## Ga2Co3Dy (P6/mmm)
r2SCAN results
remark: 4f moments left out
log moment slope with log volume: 1.46
hydrostatic bulk modulus: 133 GPa

## Mn2Cu3Au4 (C2/m)
r2SCAN results
log moment slope with log volume: 0.28
hydrostatic bulk modulus: 140 GPa

## Zn3Pt12Rh (P4/mmm)
r2SCAN results
log moment slope with log volume: 3.42
hydrostatic bulk modulus: 243 GPa

## Ti5MoGa2 (P-4m2)
r2SCAN results
log moment slope with log volume: 3.23
hydrostatic bulk modulus: 136 GPa

## Pt2NiFe (I4/mmm)
r2SCAN results
log moment slope with log volume: 0.58
hydrostatic bulk modulus: 225 GPa

## cubic inverse Heusler GaRhMn2
r2SCAN results
log moment slope with log volume: 0.67
hydrostatic bulk modulus: 132 GPa

## Al3FeNb2 (P63/mmc)
r2SCAN results
log moment slope with log volume: 1.29
hydrostatic bulk modulus: 158 GPa

## GdScGeH (I4/mmm)
r2SCAN results
log moment slope with log volume: 0.03
hydrostatic bulk modulus: 77.4 GPa

## Ir3CeB2 (P6/mmm)
r2SCAN results
log moment slope with log volume: 0.94
hydrostatic bulk modulus: 258 GPa

## FeInAlF6 (C2)
r2SCAN+U results
log moment slope with log volume: 0.00
hydrostatic bulk modulus: 38.0 GPa

## CuSr3Sb2O9 (C2/m)
r2SCAN results
log moment slope with log volume: -0.01
hydrostatic bulk modulus: 144 GPa

## Ga6Fe6Tm (Immm)
r2SCAN results
remark: 4f moments left out
log moment slope with log volume: 1.13
hydrostatic bulk modulus: 126 GPa

## Mn2Pd9Te (P4/mmm)
r2SCAN results
log moment slope with log volume: 0.24
hydrostatic bulk modulus: 156 GPa

## MnCo3Al2 (P4/mmm)
r2SCAN results
log moment slope with log volume: 0.69
hydrostatic bulk modulus: 182 GPa

## Mn6ZrGe6 (P6/mmm)
r2SCAN results
log moment slope with log volume: 1.08
hydrostatic bulk modulus: 143 GPa

## BiLa2 (I4/mmm)
r2SCAN+rVV10 results
log moment slope with log volume: 3.33
hydrostatic bulk modulus: 49.3 GPa

## CsCl-type HgPr
r2SCAN results
remark: 4f moments left out
log moment slope with log volume: 0.19
hydrostatic bulk modulus: 60.4 GPa

## AlFeRh2 (Fm-3m)
r2SCAN results
log moment slope with log volume: 0.39
hydrostatic bulk modulus: 213 GPa

## ZrHf2Sc9 (P4/mmm)
r2SCAN results
log moment slope with log volume: 0.74
hydrostatic bulk modulus: 63.6 GPa

## Pd7Pt4Ag (P-3m1)
r2SCAN results
log moment slope with log volume: 6.94
hydrostatic bulk modulus: 198 GPa

## MnBiSe2 (R-3m)
r2SCAN+rVV10 results
log moment slope with log volume: 0.52
hydrostatic bulk modulus: 57.6 GPa

## Y4AsP2 (Cmcm)
r2SCAN results
log moment slope with log volume: 0.59
hydrostatic bulk modulus: 79.6 GPa

## ε-Co3N
r2SCAN results
log moment slope with log volume: 1.43
hydrostatic bulk modulus: 202 GPa

## Zn2Fe (Cmcm)
r2SCAN results
log moment slope with log volume: 0.50
hydrostatic bulk modulus: 119 GPa

## ZnRh6Fe (P4/mmm)
r2SCAN results
log moment slope with log volume: 1.02
hydrostatic bulk modulus: 236 GPa

## Cr5NiS8 (P2/m)
r2SCAN results
log moment slope with log volume: 0.51
hydrostatic bulk modulus: 81.5 GPa

## Mn6Ni16As7 (Fm-3m)
r2SCAN results
log moment slope with log volume: 0.31
hydrostatic bulk modulus: 171 GPa

## Pt2Mn2O7 (Fd-3m)
r2SCAN+U results
log moment slope with log volume: 0.71
hydrostatic bulk modulus: 184 GPa

## FePtAl2 (P4/mmm)
r2SCAN results
log moment slope with log volume: 1.18
hydrostatic bulk modulus: 173 GPa

## FeRhGa2 (P4/mmm)
r2SCAN results
log moment slope with log volume: 1.39
hydrostatic bulk modulus: 158 GPa

## Ag3MnCr2Se6 (C2/m)
r2SCAN results
log moment slope with log volume: 0.44
hydrostatic bulk modulus: 74.0 GPa

## GaCoMnTi (F-43m)
r2SCAN results
log moment slope with log volume: 0.94
hydrostatic bulk modulus: 132 GPa